Simulation summary

LaLu3O4Cl4 (space group I4mm) by DFT-PBE (remark: doubtful: the cell and its end members may not have kept one structure) => formation energy referenced to the P4/nmm phases of LaOCl and LuOCl 23.20 meV per atom
La3LuO4Cl4 (space group I4mm) by SevenNet-l3i5 (machine-learned potential) (remark: doubtful: the cell and its end members may not have kept one structure) => formation energy referenced to the P4/nmm phases of LaOCl and LuOCl 16.03 meV per atom